Compound, Case, Theory, Remark, Result
MoCl5 adsorbed on β-Si3N4(0001) with 6.0 OH and 6.0 NH per nm², "coverage 0.67 per nm², intact", r2SCAN+rVV10, "the surface is metastable, as it has a lower form; a bond of the surface opens", "d_min(Mo_ads-O_surf) 1.91 Å; shortest hydrogen bond donated by surface O-H groups, H···Cl distance 2.03 Å; largest adsorption-induced change in Mo-Cl bond length 0.246 Å"
the gas-phase reaction PMe2(iPr) → PMe2 + iPr, -, a collision-limit estimate on CCSD(T)//PBE0-D3(BJ), not checked against measurements, upper bound on log10(k∞/s⁻¹) at 200 °C -11.7; upper bound on log10(k∞/s⁻¹) at 300 °C -6.2; upper bound on log10(k∞/s⁻¹) at 400 °C -2.3